Simulation summary

transition-state theory on HSE06-D3(BJ)//r2SCAN+rVV10 (no better than guessing on published processes) gives the initial uptake of SiCl4 with no inhibitor on bare Si(100), with buckled dimers (p(2×2)) versus amorphous Si3N4 with 4.3 NH2 and 4.3 NH per nm² (precursor at 10 Pa) (remark: r2SCAN+rVV10 missed its lab check on sticking probabilities; first steps on ideal surfaces, not a film's selectivity; one patch of a glass that a learned potential made; the slab has a lower form; this approach missed its lab check on selectivity; uptake on Si3N4 may be too low; uptake on bare Si may be too low) a log10 uptake rate ratio (bare Si to Si3N4) at 400 °C of -0.3, a log10 uptake rate ratio (bare Si to Si3N4) at 500 °C of -0.2 and a log10 uptake rate ratio (bare Si to Si3N4) at 600 °C of -0.1.